First-principles data

[PBE] Ta3CN2 (space group Amm2), (010) surface, 18.5 Å film: nearest-neighbor distance averaged over all atoms = 2.078 Å, separation of the film's two opposite outermost atomic planes = 17.51 Å, shortest interatomic contact = 1.982 Å
[PBE+D4] ZnTe (space group P63mc), (10-10) surface, 8.7 Å film: E_vac − E_VBM = 4.25 eV; vs expt.: ZnTe (cubic): ionisation energy = 5.76 eV (298 K, photoelectric threshold)